Calculated properties

With optB88-vdW, we obtain for a neutral missing K atom (V$_{\mathrm{K}}$) in KAgSe (P4/nmm, tetragonal) (supercell size: 24 atoms, reference: pure elements) (remark: doubtful: it includes the strain energy of another functional's geometry) a formation energy E$_f$ of 2.43 eV.
Calculations on a neutral missing vanadium atom (Va$_{\mathrm{V}}$) in V$_3$Mo$_3$Sn$_2$ (R32, rhombohedral) (supercell size: 32 atoms, reference: pure elements) with r2SCAN yield a formation energy E$_f$ of 2.63 eV.
With HSE06, we obtain for a neutral Ge antisite on the Si site (Ge$_{\mathrm{Si}}$) (site 1 of 2) in Ge$_3$Si$_2$ (I$\bar{4}$m2, tetragonal) (30-atom simulation cell, Si-rich chemical potentials) (remark: doubtful: it includes the strain energy of another functional's geometry) a formation energy E$_f$ of -0.05 eV.
Calculations on Zr$_6$TeSe$_5$ (P$\bar{6}$2m, hexagonal) with r2SCAN yield a B$_0$ of 118 GPa.
Calculations on MgCdSSe(0 1 0) (Cm, monoclinic) (8.3 Å thick layer) with HISS yield a calculated E$_g$ (direct) of 3.641 eV.
Calculations on Sr$_2$Ti$_2$Bi$_2$OF$_2$ (Fmmm, orthorhombic) with PBEsol+DMFT yield a largest persistent d-electron local moment in the paramagnet of 0.312 Bohr magnetons and a maximum short-time (τ = 0) d-shell moment of 1.520 Bohr magnetons.
Calculations on chalcopyrite-type ZnGeP$_2$ with HSE06 yield a calculated energy band gap of 1.96 eV. Measurements on it find a band gap of 2.2 eV.
Calculations on a neutral C vacancy in Ti3NbC2N2 (Cmmm) (32-atom cell) with PBEsol yield a density of states N(E) averaged over approximately E$_F$ ± 0.4 eV of 0.371 states/eV per atom.